r2SCAN+rVV10 gives C substituting for S (CS) in 1T-niobium disulphide (2.78% C) (remark: doubtful: the cells may differ in a second way, such as a distortion that only some of them made, so their differences needn't come from the stated change) a lattice parameter a of 3.384 Å, a lattice constant c of 5.882 Å and a relative change in volume per atom of -0.089 %. r2SCAN+D3(BJ)-ATM predicts that the (100) surface of YCuOSe (P4/nmm) (7.7 Å film) has an electron affinity χ of 2.3 eV. r2SCAN gives Ca₂ZnSi (Fm3̄m) a volume per atom of 23 Å3/atom. optB88-vdW gives a neutral Te-on-S antisite (site 6 of 6) in Hf3Zr2S6Te4 (P1) (30-atom cell) a density of electronic states g(E) within roughly 0.4 eV on either side of the Fermi level of 0.213 states/eV per atom.